Simulation summary

Bi1 Sb3 Te6, 2D slab by PBEsol → cell length a 4.250 Å, length of lattice vector b 7.375 Å, mean nearest-neighbour (NN) spacing 3.002 Å, thickness between the outermost atoms 7.402 Å, shortest bond length from Sb to its first coordination sphere 2.937 Å, maximum distance from Sb to its first-shell neighbors 3.185 Å
Ga4Te2SeS in P3m1 by PBE+D3(BJ) → cell length a 3.901 Å, c-axis length 16.03 Å, ρ_calc 5.072 g/cc, mean nearest-neighbour (NN) spacing 2.495 Å
omega-Nb in P6/mmm, No. 191 by PBEsol → cell length a 4.822 Å, c-axis length 2.650 Å, ρ_calc 8.672 g/cc, mean nearest-neighbour (NN) spacing 2.650 Å, min. NN distance for Nb 2.650 Å [measured: Nb (Im-3m): density 8.57 g/cm³ (at STP)]
ordered Cs₀.₅K₀.₅Cl in R3̄m, No. 166, -0.5% biaxial strain in the (0001) plane by PBEsol → cell length a 4.603 Å, c-axis length 23.09 Å, ρ_calc 2.856 g/cc, mean nearest-neighbour (NN) spacing 3.227 Å, shortest bond length from K to its first coordination sphere 3.168 Å, maximum distance from K to its first-shell neighbors 3.168 Å
ilmenite-type MgSnO3 in R-3, +1.5% uniaxial strain along [0001] by PBEsol → cell length a 5.263 Å, c-axis length 14.31 Å, ρ_calc 5.543 g/cc, mean nearest-neighbour (NN) spacing 2.048 Å, shortest bond length from Sn to its first coordination sphere 2.043 Å, maximum distance from Sn to its first-shell neighbors 2.141 Å [measured: unstrained MgSnO3 (ilmenite, R-3): a = 5.25, c = 14.09 Å (X-ray diffraction)]
GaAl2NP2 in P3m1 by PBE → cell length a 3.635 Å, c-axis length 9.073 Å, ρ_calc 3.193 g/cc, mean nearest-neighbour (NN) spacing 2.171 Å
ZrGa8 in I4/mmm by PBE → cell length a 9.139 Å, c-axis length 3.942 Å, ρ_calc 6.548 g/cc, mean nearest-neighbour (NN) spacing 2.900 Å
Si7C4Ge3 in Imm2, +1.5% biaxial strain in the (001) plane by PBEsol → cell length a 3.339 Å, length of lattice vector b 24.33 Å, c-axis length 4.932 Å, ρ_calc 3.835 g/cc, mean nearest-neighbour (NN) spacing 2.029 Å, shortest bond length from Ge to its first coordination sphere 2.301 Å